Simulation summary

Rh2SnAs (P2_1/c, #14) was studied in DFT-r2SCAN, where its density equals 9.83 g/cm³, its energy above competing phases equals -62 meV/atom, its cohesive energy equals 4.83 eV/atom and its states at Fermi level equals 0.18 per eV per atom. ZnSc2O4 spinel was studied in r2SCAN+rVV10, where its density equals 4.42 g/cm³, its energy above competing phases equals 40 meV/atom and its cohesive energy equals 6.29 eV/atom. Within r2SCAN+rVV10, SrRhBi2 (P4/nmm, #129) is found to have a density of 9.15 g/cm³, a cohesive energy of 3.80 eV/atom and a states at Fermi level of 0.458 per eV per atom. LiGaO2 (Pna21) was studied in r2SCAN+rVV10, where its density equals 4.25 g/cm³, its energy above competing phases equals -75 meV/atom and its cohesive energy equals 4.84 eV/atom. As measured, LiGaO2 (Pna21) has a density of 4.17 g/cm³ (orthorhombic, single crystal).